At the r2SCAN level, the (010) surface of Y3Pd2Zn9 (Immm) shows a γ_surf of 1.29 J m⁻².

At the HSE06 level, TlSe-type TlInTe2 shows an electron complexity factor (HSE06) of 1.9, a HSE06 electron effective mass along the lightest direction of 0.49 m0, a me* (HSE06, heaviest direction) of 0.79 m0, a min[E_CB2(k) − E_CB1(k)] for k near the CBM (HSE06) of 0.85 eV, an assured electron complexity factor (HSE06) of 1.7 and an assured DOS mass md* for electrons from HSE06 of 0.57 m0.